{"formula": "CaNi2Al5 intermetallic", "sg": "Immm", "xc": "r2SCAN meta-GGA", "Im ε_inter at ħω = 0.5 eV": 57, "Im ε_inter at ħω = 0.75 eV": 44, "Im ε_inter at ħω = 1 eV": 37, "Im ε_inter at ħω = 1.25 eV": 24, "Im ε_inter at ħω = 1.5 eV": 16, "Im ε_inter at ħω = 2 eV": 18}
{"formula": "Ag3Au5 intermetallic", "sg": "Cmmm", "xc": "r2SCAN meta-GGA", "Im ε_inter at ħω = 0.5 eV": 44, "Im ε_inter at ħω = 0.75 eV": 18, "Im ε_inter at ħω = 1 eV": 9.8, "Im ε_inter at ħω = 1.25 eV": 4.8, "Im ε_inter at ħω = 1.5 eV": 2.9, "Im ε_inter at ħω = 2 eV": 1.3}
{"formula": "MgIrIn intermetallic", "sg": "P4_2/mmc", "xc": "r2SCAN meta-GGA", "Im ε_inter at ħω = 3 eV": 4.7, "Im ε_inter at ħω = 5 eV": 7.2}
{"formula": "HfCu2Ga2 intermetallic", "sg": "I4/mmm", "xc": "r2SCAN meta-GGA", "Im ε_inter at ħω = 0.5 eV": 53, "Im ε_inter at ħω = 0.75 eV": 34, "Im ε_inter at ħω = 1 eV": 25, "Im ε_inter at ħω = 1.25 eV": 17, "Im ε_inter at ħω = 1.5 eV": 13, "Im ε_inter at ħω = 2 eV": 14}
{"formula": "lanthanum nickel iridium germanide La2Ni3IrGe4", "sg": "P4mm", "xc": "r2SCAN meta-GGA", "Im ε_inter at ħω = 3 eV": 9.9, "Im ε_inter at ħω = 5 eV": 9.1}
{"formula": "CoBe5 intermetallic", "sg": "F-43m", "xc": "r2SCAN meta-GGA", "Im ε_inter at ħω = 0.5 eV": 54, "Im ε_inter at ħω = 0.75 eV": 15, "Im ε_inter at ħω = 1 eV": 9.8, "Im ε_inter at ħω = 1.25 eV": 6.6, "Im ε_inter at ħω = 1.5 eV": 11, "Im ε_inter at ħω = 2 eV": 16}
{"formula": "Mg5AgAu3 intermetallic", "sg": "P6_3/mcm", "xc": "r2SCAN meta-GGA", "Im ε_inter at ħω = 0.5 eV": 120, "Im ε_inter at ħω = 0.75 eV": 69, "Im ε_inter at ħω = 1 eV": 52, "Im ε_inter at ħω = 1.25 eV": 31, "Im ε_inter at ħω = 1.5 eV": 21, "Im ε_inter at ħω = 2 eV": 8.8}
{"formula": "LaY2Ga6 intermetallic", "sg": "P6/mmm", "xc": "r2SCAN meta-GGA", "Im ε_inter at ħω = 0.5 eV": 10, "Im ε_inter at ħω = 0.75 eV": 9.3, "Im ε_inter at ħω = 1 eV": 10, "Im ε_inter at ħω = 1.25 eV": 14, "Im ε_inter at ħω = 1.5 eV": 20, "Im ε_inter at ħω = 2 eV": 20}